First-principles data

formula, symmetry, system, theory, remark, electron affinity [eV], lab value
rhombohedral BN, -, "2D sheet, number of layers: 2", optB86b-vdW, doubtful, 1.58, "BN (cubic, F-43m): electron affinity = -0.3 eV"
strontium hafnium ruthenium oxide Sr2HfRuO6, I4/m, "(100) surface, 5.6 Å thick layer", GGA-PBEsol, -, 3.94, -